According to r2SCAN, Ba4Zn3F14 (space group P-62m) has a highest LO frequency of the IR-active modes of 471 cm-1.
According to r²SCAN+U, pyroxene-type iron metagermanate (absolute temperature 600 K) has a size of cubic forces relative to harmonic forces in per cent for classical thermal motion of 22, a percent of heat-carrying phonon scattering due to four-phonon processes of 9 and a percentage of κ_lat carried by phonon coherences of 17.
According to r2SCAN, BaSF (space group C2/m) has a vibrational Helmholtz free energy at 50 K of 32 meV per atom, a vibrational Helmholtz free energy at 100 K of 28 meV per atom, a vibrational Helmholtz free energy at 200 K of 8 meV per atom, a vibrational Helmholtz free energy at 298 K of -22 meV per atom, a vibrational Helmholtz free energy at 600 K of -158 meV per atom and a vibrational Helmholtz free energy at 1000 K of -397 meV per atom.
At the r2SCAN level, Ti6C2N (space group P42/mnm) shows an a-axis CTE at 300 K of 5.3 10⁻⁶/K, an αb (300 K) of 5.3 10⁻⁶/K and an axial thermal expansivity αc at 300 K of 5.6 10⁻⁶/K.